When the (100) SrPdNiAl₅ surface (Imm2) (thickness t = 10.1 Å) is calculated with PBEsol, the surface formation energy is 1.41 J/m².
When the (101) surface of AuAg2S2 (I4/mmm) (7.2 Å film) is calculated with PBEsol, the surface formation energy is 0.39 J/m².
When the (11-20) Hf₄CN₃ surface (P-3m1) (thickness t = 7.9 Å) is calculated with PBEsol, the surface formation energy is 3.07 J/m².
When the (100) Ca₂ScCu₉ surface (C2/m) (thickness t = 8.2 Å) is calculated with HSE06 (remark: doubtful: it includes the strain energy of another functional's geometry), the surface formation energy is 0.89 J/m².
We ran OFR2 on the (110) Mg₂CuAl surface (P4mm) (thickness t = 6.4 Å) (remark: doubtful: it includes the strain energy of another functional's geometry) and found that its surface formation energy is 0.94 J/m².
When the (110) MnFe₂Ga surface (Fm-3m) (thickness t = 7.9 Å) is calculated with LDA (remark: not the ground state; doubtful: it includes the strain energy of another functional's geometry), the surface formation energy is 3.05 J/m².
We ran EAM (force field) on the (110) Ta₃WMo surface (C2/m) (thickness t = 8.6 Å) and found that its surface formation energy is 2.50 J/m².
We ran r²SCAN on the (100) BeHg₃Te₄ surface (I-42m) (thickness t = 9.4 Å) and found that its surface formation energy is 0.41 J/m².
When the (0001) TiCo₃ surface (R-3m) (thickness t = 18.4 Å) is calculated with MEAM (force field), the surface formation energy is 2.45 J/m².
When the (001) surface of WRh4Pt4 (I4/mmm) (5.8 Å film) is calculated with r²SCAN, the surface formation energy is 2.60 J/m².
When the (100) CdHg₄S₂Se₃ surface (Imm2) (thickness t = 6.4 Å) is calculated with HISS (remark: doubtful: it includes the strain energy of another functional's geometry), the surface formation energy is 0.28 J/m².
When the (10-10) Y₃ZnGa₂ surface (P-3m1) (thickness t = 8.6 Å) is calculated with r²SCAN, the surface formation energy is 1.20 J/m².
When the (001) surface of Sr4CaO5 (I4/m) (5.1 Å film) is calculated with WC (remark: doubtful: it includes the strain energy of another functional's geometry), the surface formation energy is 0.65 J/m².
We ran PBEsol on the (100) Zn₇Al surface (I4/mmm) (thickness t = 9.7 Å) and found that its surface formation energy is 1.08 J/m².
When the (11-20) Ti₄SnPN₂ surface (P-6m2) (thickness t = 6.2 Å) is calculated with PBEsol, the surface formation energy is 1.99 J/m².
When the (100) PbClI surface (P4/nmm) (thickness t = 9.5 Å) is calculated with PET-MAD-S 1.6 (machine-learned potential), the surface formation energy is 0.05 J/m².